At the DFT-r2SCAN level, the (10-1) monoclinic Hf5N6Ti surface (space group C2/m) (Hf5N6Ti-terminated, with Hf5N6Ti beneath) shows an isotropic surface stress f (tensile positive) of 4.6 N/m.

According to DFT-r2SCAN, the (110) orthorhombic Nb5Ta surface (space group Cmmm) (terminated by a half-occupied layer of Nb, with Nb, Nb and Ta beneath) has an isotropic surface stress f (tensile positive) of 1.4 N/m.

According to DFT-r2SCAN, the (100) tetragonal PPd5Sn surface (space group P4/mmm) (terminated by a half-occupied layer of Pd2Sn, with Pd3P beneath) has an isotropic surface stress f (tensile positive) of 1.3 N/m.

According to DFT-r2SCAN, the (110) C15 HoPt2 surface (terminated by a half-occupied layer of Pt, with HoPt beneath) has an isotropic surface stress f (tensile positive) of 0.4 N/m.

At the DFT-r2SCAN level, the (110) orthorhombic CaNb2O4 surface (space group Pbcm) (terminated by 2 Nb, with 4 O and Ca beneath) shows an isotropic surface stress f (tensile positive) of 2.0 N/m.

According to DFT-r2SCAN, the (010) monoclinic gadolinium niobate surface (terminated by 2 O, with Gd beneath) has an isotropic surface stress f (tensile positive) of 1.2 N/m.

According to DFT-r2SCAN, the (110) cubic Ba14LiN6Na14 surface (space group Fm-3m) (terminated by 2 Ba, with a half-occupied layer of Na and 2 Ba beneath) has an isotropic surface stress f (tensile positive) of 0.1 N/m.

At the r2SCAN+U+rVV10 level, the (1-10) surface of CoC8O4F4·4H2O (space group P-1) (ending in H over OH, half a plane of O, H and F) shows an isotropic surface stress f (tensile positive) of 0.1 N/m.